DFT results

Calculations on SiH3Cl adsorbed on Si0.5Ge0.5(100)-(2×1) slab with one H adsorbed on each atom of the surface dimers (surface cell area 1.22 nm²) with transition-state theory on HSE06-D3(BJ)//r²SCAN+rVV10 (remark: not checked against measurements; one random arrangement of the alloy) yield a log10[k_des,mol (s⁻¹)] at 150 °C of 11.7, a log10[k_des,mol (s⁻¹)] at 250 °C of 12.3, a log10[k_des,mol (s⁻¹)] at 350 °C of 12.8 and a log10[k_des,mol (s⁻¹)] at 450 °C of 13.1.